At the DD-PBE0 on HSE06 geometries level, an In substitutional on Zn complexed with a Zn vacancy (In_Zn–V_Zn) in B4 zinc oxide (charge 0, spin 1/2, about C1 symmetry, nucleus: Zn with 4 O at 1.93 to 2.00 Å, 2.0 Å from the atom with the most spin) (remark: the isotropic part lacks core polarization) shows an isotropic part of the zinc-67 hyperfine coupling of -18.7 MHz and a ⁶⁷Zn dipolar hyperfine coupling T (A∥ = a_iso + 2T) of -1.78 MHz.

At the HSE06 level, a W substitutional on In complexed with a Ga vacancy (W_In–V_Ga) in monoclinic IGZO (P2/m) (Ga and Zn ordered in rows, charge +1, spin 1/2, on the In site with 6 O at a mean 2.19 Å, about C1 symmetry, nucleus: Zn with 4 O at 1.95 to 2.00 Å, 1.96 Å from the atom with the most spin) (remark: not fully relaxed; the isotropic part lacks core polarization) shows an isotropic part of the zinc-67 hyperfine coupling of -18.4 MHz and a ⁶⁷Zn dipolar hyperfine coupling T (A∥ = a_iso + 2T) of -2.01 MHz.